Computed values

- scission of the Si–P linkage in SiH2(OH)–PH2 (cluster representing Si:P) by the NH2O⁻ anion in water, 3 further explicit waters, etchant at 1 mol/L, associative path: ωB97M-V/C-PCM//B3LYP-D4 (remark: this method missed its lab check) Gibbs energy of the reactant complex relative to the separated reactants (25 °C) -28.9 kJ/mol, Gibbs energy of the first transition state relative to the separated reactants (Si-O forms, 25 °C) 9.1 kJ/mol, Gibbs energy of the first intermediate relative to the separated reactants (adduct, 25 °C) -13.5 kJ/mol, Gibbs energy of the second transition state relative to the separated reactants (Si-P breaks, 25 °C) -15.7 kJ/mol, Gibbs energy of the second intermediate relative to the separated reactants (with the bond broken and a new group on the center, 25 °C) -34.2 kJ/mol, Gibbs energy of the third transition state relative to the separated reactants (H transfer, 25 °C) -29.4 kJ/mol
- Ge-Ge bond scission of the Ge model cluster GeH(OH)2-GeH3 by H3O⁺-mediated acid hydrolysis in water, 3 further explicit waters, etchant at 1 mol/L, direct path with no adduct: ωB97M-V/C-PCM//B3LYP-D4 (remark: this method missed its lab check; probably too high, as the hydronium must stay beside the bond) Gibbs energy of the reactant complex relative to the separated reactants (25 °C) 33.6 kJ/mol, Gibbs energy of the first transition state relative to the separated reactants (Ge-O forms, Ge-Ge breaks and H transfer, 25 °C) 214.3 kJ/mol, Gibbs energy of the intermediate relative to the separated reactants (with the bond broken and a new group on the center, 25 °C) 193.5 kJ/mol, Gibbs energy of the product complex relative to the separated reactants (25 °C) 38.9 kJ/mol
- reaction of HF with GaF2(H2O)–NHGa(OH)2(H2O) (model compound for GaN) that cleaves the Ga–N linkage in aqueous solution, 3 further explicit waters, etchant at 1 mol/L, a path on which the metal first binds the new group: ωB97M-V/C-PCM//B3LYP-D4 (remark: this method missed its lab check; includes the metal's uptake of water; the metal may hold too few waters; forms with a further bridge, which can be much lower, were left out) Gibbs energy of the reactant complex relative to the separated reactants (25 °C) -5.3 kJ/mol, Gibbs energy of the first transition state relative to the separated reactants (Ga-F forms and H transfer, 25 °C) 7.5 kJ/mol, Gibbs energy of the intermediate relative to the separated reactants (with the bond whole and a new group other than water on the metal, 25 °C) -24.2 kJ/mol, Gibbs energy of the second transition state relative to the separated reactants (Ga-N breaks and H transfer, 25 °C) 22.2 kJ/mol, Gibbs energy of the product complex relative to the separated reactants (25 °C) -62.1 kJ/mol
- neutral hydrolysis of the Hf–N bond of Hf(OH)3-NHHf(OH)3 (a model cluster for the oxidized hafnium nitride surface) in water, 3 further explicit waters, in pure water, hydrolysis: LC-ωPBE-D3(BJ)/SMD//B3LYP-D4 (remark: this method missed its lab check; includes the metal's uptake of water; the metal may hold too few waters; forms with a further bridge, which can be much lower, were left out) Gibbs energy of the reactant complex relative to the separated reactants (25 °C) -183.4 kJ/mol, Gibbs energy of the transition state relative to the separated reactants (Hf-N breaks, 25 °C) -111.5 kJ/mol, Gibbs energy of the product complex relative to the separated reactants (25 °C) -210.9 kJ/mol
- reaction of HF with Si(OH)3–OSi(OH)2F (model compound for SiO2) that cleaves the Si–O linkage in aqueous solution, 3 further explicit waters, etchant at 1 mol/L, associative path: LC-ωPBE-D3(BJ)/SMD//B3LYP-D4 (remark: this method missed its lab check) Gibbs energy of the reactant complex relative to the separated reactants (25 °C) 11.7 kJ/mol, Gibbs energy of the first transition state relative to the separated reactants (Si-F forms and 2 H transfers, 25 °C) 49.5 kJ/mol, Gibbs energy of the first intermediate relative to the separated reactants (adduct, 25 °C) 32.7 kJ/mol, Gibbs energy of the second transition state relative to the separated reactants (H transfer, 25 °C) 36.8 kJ/mol, Gibbs energy of the second intermediate relative to the separated reactants (adduct, 25 °C) 36.6 kJ/mol, Gibbs energy of the third transition state relative to the separated reactants (Si-O breaks, 25 °C) 41.4 kJ/mol
- aqueous-phase OH⁻ attack cleaving the Ti–N linkage of the TiF3-NH2 cluster representing an oxidized titanium nitride surface, 3 further explicit waters, etchant at 1 mol/L, hydrolysis: ωB97M-V/SMD//B3LYP-D4 (remark: this method missed its lab check; includes the metal's uptake of water; the metal may hold too few waters) Gibbs energy of the reactant complex relative to the separated reactants (25 °C) -153.2 kJ/mol, Gibbs energy of the transition state relative to the separated reactants (Ti-N breaks, 25 °C) -124.0 kJ/mol, Gibbs energy of the product complex relative to the separated reactants (25 °C) -142.7 kJ/mol
- aqueous-phase hydrolysis of the Si-O linkage by water in the SiF3-OSi(OH)3 cluster representing SiO2, 6 further explicit waters, in pure water, associative path: ωB97M-V/SMD//B3LYP-D4 (remark: this method missed its lab check) Gibbs energy of the reactant complex relative to the separated reactants (25 °C) 6.1 kJ/mol, Gibbs energy of the first transition state relative to the separated reactants (Si-O forms, 25 °C) 12.6 kJ/mol, Gibbs energy of the first intermediate relative to the separated reactants (adduct, 25 °C) -7.4 kJ/mol, Gibbs energy of the second intermediate relative to the separated reactants (adduct, 25 °C) -10.4 kJ/mol, Gibbs energy of the third transition state relative to the separated reactants (H transfer, 25 °C) 17.8 kJ/mol, Gibbs energy of the third intermediate relative to the separated reactants (adduct, 25 °C) 15.0 kJ/mol
- aqueous cleavage of the Si-O bond of SiF-O at a corner of the prism Si6O9, on the edge between its two triangles, whose other corners bear H (a cluster model of SiO2) by HF2⁻, 3 further explicit waters, etchant at 1 mol/L, associative path: ωB97M-V/C-PCM//B3LYP-D4 (remark: this method missed its lab check) Gibbs energy of the reactant complex relative to the separated reactants (25 °C) 35.6 kJ/mol, Gibbs energy of the first transition state relative to the separated reactants (Si-F forms, 25 °C) 41.4 kJ/mol, Gibbs energy of the first intermediate relative to the separated reactants (adduct, 25 °C) 14.0 kJ/mol, Gibbs energy of the second transition state relative to the separated reactants (Si-F forms and H transfer, 25 °C) 27.4 kJ/mol, Gibbs energy of the second intermediate relative to the separated reactants (adduct, 25 °C) 26.5 kJ/mol, Gibbs energy of the third intermediate relative to the separated reactants (adduct, 25 °C) 3.7 kJ/mol
- reaction of HF with InCl2(H2O)–NHIn(OH)2(H2O) (model compound for InN) that cleaves the In–N linkage in aqueous solution, 3 further explicit waters, etchant at 1 mol/L, a path on which the metal first binds the new group: r2SCAN-D4/SMD//B3LYP-D4 (remark: this method missed its lab check; includes the metal's uptake of water; the metal may hold too few waters; forms with a further bridge, which can be much lower, were left out) Gibbs energy of the reactant complex relative to the separated reactants (25 °C) -58.2 kJ/mol, Gibbs energy of the first transition state relative to the separated reactants (In-F forms, 25 °C) -31.7 kJ/mol, Gibbs energy of the intermediate relative to the separated reactants (with the bond whole and a new group other than water on the metal, 25 °C) -59.1 kJ/mol, Gibbs energy of the second transition state relative to the separated reactants (In-N breaks and H transfer, 25 °C) -5.4 kJ/mol, Gibbs energy of the product complex relative to the separated reactants (25 °C) -82.2 kJ/mol
- H3O⁺-mediated Si–N hydrolysis in the SiN_x cluster model Si(OH)3-NHSiH3 in aqueous acid, no further explicit waters, etchant at 1 mol/L, associative path: ωB97M-V/C-PCM//B3LYP-D4 (remark: this method missed its lab check; with so few waters the separated reactants lie too high, so the etchant seems too reactive) Gibbs energy of the reactant complex relative to the separated reactants (25 °C) -53.3 kJ/mol, Gibbs energy of the intermediate relative to the separated reactants (adduct, 25 °C) -47.3 kJ/mol, Gibbs energy of the second transition state relative to the separated reactants (Si-N breaks, 25 °C) 4.5 kJ/mol, Gibbs energy of the product complex relative to the separated reactants (25 °C) -118.6 kJ/mol
- aqueous oxidation of the Si-H bond of Si(OSiH3)(SiH3)2-H (a cluster model of silicon's native oxide) by peracetic acid with HF, 3 further explicit waters, etchant at 1 mol/L, its parts already together, multistep oxidation: PBE0-D3(BJ)/SMD//B3LYP-D4 (remark: this method missed its lab check) Gibbs energy of the reactant complex relative to the separated reactants (25 °C) 28.4 kJ/mol, Gibbs energy of the first transition state relative to the separated reactants (Si-O forms and 3 H transfers, 25 °C) 76.3 kJ/mol, Gibbs energy of the intermediate relative to the separated reactants (adduct, 25 °C) 68.6 kJ/mol, Gibbs energy of the second transition state relative to the separated reactants (H-O forms, Si-H breaks, O-O breaks and 3 H transfers, 25 °C) 93.5 kJ/mol, Gibbs energy of the product complex relative to the separated reactants (25 °C) -421.2 kJ/mol
- hydrolytic cleavage of the Si–O bond in aqueous SiH3-OH, 3 further explicit waters, in pure water, associative path: LC-ωPBE-D3(BJ)/SMD//B3LYP-D4 (remark: this method missed its lab check) Gibbs energy of the reactant complex relative to the separated reactants (25 °C) 11.6 kJ/mol, Gibbs energy of the intermediate relative to the separated reactants (adduct, 25 °C) 90.5 kJ/mol, Gibbs energy of the product complex relative to the separated reactants (25 °C) 11.4 kJ/mol
- splitting of the silicon model compound SiH2(SiH3)-SiH3 at the Si-Si bond by the F⁻ anion in water, 6 further explicit waters, etchant at 1 mol/L, associative path: PBE0-D3(BJ)/SMD//B3LYP-D4 (remark: this method missed its lab check) Gibbs energy of the reactant complex relative to the separated reactants (25 °C) 31.0 kJ/mol, Gibbs energy of the first transition state relative to the separated reactants (Si-F forms, 25 °C) 64.4 kJ/mol, Gibbs energy of the first intermediate relative to the separated reactants (adduct, 25 °C) 53.6 kJ/mol, Gibbs energy of the second intermediate relative to the separated reactants (with the bond broken and a new group on the center, 25 °C) 101.9 kJ/mol, Gibbs energy of the third intermediate relative to the separated reactants (with the bond broken and a new group on the center, 25 °C) 98.3 kJ/mol, Gibbs energy of the fourth transition state relative to the separated reactants (2 H transfers, 25 °C) 108.6 kJ/mol
- the aqueous cleavage of the Si-O bond of Si(OH)3-OSi(CH3)3 (a cluster model of a silylated oxide or low-k film) by acid hydrolysis with H3O⁺, 3 further explicit waters, etchant at 1 mol/L, associative path: LC-ωPBE-D3(BJ)/SMD//B3LYP-D4 (remark: this method missed its lab check; probably too high, as the hydronium must stay beside the bond) Gibbs energy of the reactant complex relative to the separated reactants (25 °C) 29.7 kJ/mol, Gibbs energy of the intermediate relative to the separated reactants (adduct, 25 °C) 90.9 kJ/mol, Gibbs energy of the second transition state relative to the separated reactants (Si-O breaks and H transfer, 25 °C) 90.1 kJ/mol, Gibbs energy of the product complex relative to the separated reactants (25 °C) 49.8 kJ/mol
- HCl-assisted H2O2 oxidation of the Si–H bond in Si(SiH3)(OH)2-H in water (Si cluster model), 3 further explicit waters, etchant at 1 mol/L, its parts already together, multistep oxidation: DLPNO-CCSD(T)/CBS//B3LYP-D4 plus ωB97M-V/SMD solvation (remark: this method missed its lab check) Gibbs energy of the reactant complex relative to the separated reactants (25 °C) 12.2 kJ/mol, Gibbs energy of the first transition state relative to the separated reactants (Si-O forms and 2 H transfers, 25 °C) 66.7 kJ/mol, Gibbs energy of the intermediate relative to the separated reactants (adduct, 25 °C) 47.1 kJ/mol, Gibbs energy of the second transition state relative to the separated reactants (H-O forms, Si-H breaks, O-O breaks and 2 H transfers, 25 °C) 104.2 kJ/mol, Gibbs energy of the product complex relative to the separated reactants (25 °C) -458.7 kJ/mol
- aqueous oxidation of the Si-H bond of Si-H at a corner of a ten-atom cage cut from silicon and capped with H, as on a (111) face (a cluster model of silicon) by H2O2 with NH3, 3 further explicit waters, etchant at 1 mol/L, its parts already together, multistep oxidation: ωB97M-V/SMD//B3LYP-D4 (remark: this method missed its lab check) Gibbs energy of the reactant complex relative to the separated reactants (25 °C) 25.3 kJ/mol, Gibbs energy of the first transition state relative to the separated reactants (Si-O forms, 25 °C) 62.0 kJ/mol, Gibbs energy of the intermediate relative to the separated reactants (adduct, 25 °C) 55.1 kJ/mol, Gibbs energy of the product complex relative to the separated reactants (25 °C) -376.4 kJ/mol
- Hf–N bond cleavage in Hf(OH)3-NH2 (a cluster model of an oxidized hafnium nitride surface) by HF in aqueous solution, 3 further explicit waters, etchant at 1 mol/L, a path on which the metal first binds the new group: r2SCAN-D4/SMD//B3LYP-D4 (remark: this method missed its lab check; includes the metal's uptake of water; the metal may hold too few waters) Gibbs energy of the reactant complex relative to the separated reactants (25 °C) -129.2 kJ/mol, Gibbs energy of the first transition state relative to the separated reactants (Hf-F forms, 25 °C) -89.8 kJ/mol, Gibbs energy of the intermediate relative to the separated reactants (with the bond whole and a new group other than water on the metal, 25 °C) -164.5 kJ/mol, Gibbs energy of the second transition state relative to the separated reactants (Hf-N breaks, 25 °C) -113.6 kJ/mol, Gibbs energy of the product complex relative to the separated reactants (25 °C) -160.6 kJ/mol
- bond-cleaving attack of HF, accompanied by H3PO4, on the Si–N bond of the Si3N4 cluster model Si(NH2)F2-NHSiH3 in water, 3 further explicit waters, etchant at 1 mol/L, its parts already together, associative path: r2SCAN-D4/SMD//B3LYP-D4 (remark: this method missed its lab check) Gibbs energy of the reactant complex relative to the separated reactants (25 °C) 25.3 kJ/mol, Gibbs energy of the first intermediate relative to the separated reactants (adduct, 25 °C) -45.9 kJ/mol, Gibbs energy of the second transition state relative to the separated reactants (Si-F forms and 2 H transfers, 25 °C) -5.8 kJ/mol, Gibbs energy of the second intermediate relative to the separated reactants (adduct, 25 °C) -42.3 kJ/mol, Gibbs energy of the third transition state relative to the separated reactants (2 H transfers, 25 °C) -43.7 kJ/mol, Gibbs energy of the third intermediate relative to the separated reactants (adduct, 25 °C) -104.1 kJ/mol
- oxidation of the In–P bond in the InP cluster model In(OH)2(H2O)-PH2 by H2O2 in aqueous solution, no further explicit waters, etchant at 1 mol/L, multistep oxidation: LC-ωPBE-D3(BJ)/SMD//B3LYP-D4 (remark: this method missed its lab check; includes the metal's uptake of water; the metal may hold too few waters) Gibbs energy of the reactant complex relative to the separated reactants (25 °C) 9.1 kJ/mol, Gibbs energy of the first transition state relative to the separated reactants (2 H transfers, 25 °C) 95.7 kJ/mol, Gibbs energy of the first intermediate relative to the separated reactants (with the bond whole and no new group other than water on the metal, 25 °C) 34.4 kJ/mol, Gibbs energy of the second transition state relative to the separated reactants (In-O forms and H transfer, 25 °C) 70.1 kJ/mol, Gibbs energy of the second intermediate relative to the separated reactants (with the bond whole and a new group other than water on the metal, 25 °C) 35.9 kJ/mol, Gibbs energy of the third transition state relative to the separated reactants (P-O forms, In-P breaks, O-O breaks and H transfer, 25 °C) 144.1 kJ/mol
- aqueous cleavage of the Zn-O bond of Zn(OH)(H2O)2-OIn(OH)2(H2O) (a cluster model of an oxide of In, Ga, Zn or Sn, such as IGZO or ITO) by H2O2 (keeping its O-O bond), 3 further explicit waters, etchant at 1 mol/L, a path on which the metal first binds the new group: r2SCAN-D4/SMD//B3LYP-D4 (remark: this method missed its lab check; includes the metal's uptake of water; the metal may hold too few waters; forms with a further bridge, which can be much lower, were left out) Gibbs energy of the reactant complex relative to the separated reactants (25 °C) -27.3 kJ/mol, Gibbs energy of the first transition state relative to the separated reactants (Zn-O forms, 25 °C) -14.1 kJ/mol, Gibbs energy of the first intermediate relative to the separated reactants (with the bond whole and a new group other than water on the metal, 25 °C) -23.7 kJ/mol, Gibbs energy of the second transition state relative to the separated reactants (H transfer, 25 °C) -25.6 kJ/mol, Gibbs energy of the second intermediate relative to the separated reactants (with the bond whole and a new group other than water on the metal, 25 °C) -22.7 kJ/mol, Gibbs energy of the third transition state relative to the separated reactants (Zn-O breaks, 25 °C) 3.9 kJ/mol
- hydrolytic cleavage of the silicon–germanium bond of the SiGe model compound SiH3-GeH3 facilitated by aqueous NH3, 3 further explicit waters, etchant at 1 mol/L, direct path with no adduct: ωB97M-V/SMD//B3LYP-D4 (remark: this method missed its lab check) Gibbs energy of the reactant complex relative to the separated reactants (25 °C) 29.7 kJ/mol, Gibbs energy of the first transition state relative to the separated reactants (Si-O forms, Si-Ge breaks and H transfer, 25 °C) 71.7 kJ/mol, Gibbs energy of the intermediate relative to the separated reactants (with the bond broken and a new group on the center, 25 °C) 43.7 kJ/mol, Gibbs energy of the second transition state relative to the separated reactants (H transfer, 25 °C) 50.2 kJ/mol, Gibbs energy of the product complex relative to the separated reactants (25 °C) -34.9 kJ/mol
- Si-Si oxidation in the SiF3-SiH2F silicon cluster model by H2O2(aq), 3 further explicit waters, etchant at 1 mol/L, multistep oxidation: DLPNO-CCSD(T)/CBS//B3LYP-D4 plus ωB97M-V/SMD solvation (remark: this method missed its lab check) Gibbs energy of the reactant complex relative to the separated reactants (25 °C) 21.3 kJ/mol, Gibbs energy of the first transition state relative to the separated reactants (Si-O forms, 25 °C) 27.4 kJ/mol, Gibbs energy of the first intermediate relative to the separated reactants (with the bond whole, 25 °C) 18.8 kJ/mol, Gibbs energy of the second transition state relative to the separated reactants (H transfer, 25 °C) 29.2 kJ/mol, Gibbs energy of the second intermediate relative to the separated reactants (with the bond whole, 25 °C) 29.7 kJ/mol, Gibbs energy of the third transition state relative to the separated reactants (2 Si-O bonds form, Si-Si breaks, O-O breaks and H transfer, 25 °C) 44.1 kJ/mol
- oxidation of the Si–Ge bond in Si(OH)3-GeH3 (a cluster model of SiGe) by aqueous H2O2 in the presence of HF, 3 further explicit waters, etchant at 1 mol/L, its parts already together, multistep oxidation: PBE0-D3(BJ)/SMD//B3LYP-D4 (remark: this method missed its lab check) Gibbs energy of the reactant complex relative to the separated reactants (25 °C) 6.4 kJ/mol, Gibbs energy of the intermediate relative to the separated reactants (adduct, 25 °C) 62.3 kJ/mol, Gibbs energy of the second transition state relative to the separated reactants (Ge-O forms, Si-Ge breaks, O-O breaks and 3 H transfers, 25 °C) 80.0 kJ/mol, Gibbs energy of the product complex relative to the separated reactants (25 °C) -463.7 kJ/mol
- H3PO4-assisted hydrolysis of the Si–Si bond in the silicon cluster model SiH2(OH)-SiH3 in aqueous solution, 3 further explicit waters, etchant at 1 mol/L, direct path with no adduct: ωB97M-V/SMD//B3LYP-D4 (remark: this method missed its lab check) Gibbs energy of the reactant complex relative to the separated reactants (25 °C) 17.8 kJ/mol, Gibbs energy of the transition state relative to the separated reactants (Si-O forms, Si-Si breaks and 3 H transfers, 25 °C) 114.4 kJ/mol, Gibbs energy of the product complex relative to the separated reactants (25 °C) -81.5 kJ/mol